Task: estimate the HSE06+D3 result for BaSnP2 in No. 122.
Answer: magnetic moment 0.0 μ_B/atom

Q: What does r²SCAN give for Li3MgHf12N16 in No. 12?
A: The magnetic moment is 0.0 μ_B/atom.

Q: What does r²SCAN give for ScVCoB6 in No. 10?
A: The magnetic moment is 0.0 μ_B/atom.

Q: What does r²SCAN give for MnFe6Co2 in C2/m?
A: The magnetic moment is 2.6 μ_B/atom.

Task: estimate the r²SCAN result for TaMo2 in No. 123.
Answer: magnetic moment 0.0 μ_B/atom

Q: What does r2SCAN+rVV10 give for Mg2In2SeS4 in No. 164?
A: The magnetic moment is 0.0 μ_B/atom.

Task: estimate the r2SCAN+rVV10 result for RbGaO2 in No. 61.
Answer: magnetic moment 0.0 μ_B/atom

Task: estimate the r²SCAN result for V2O5 in No. 129.
Answer: magnetic moment 0.0 μ_B/atom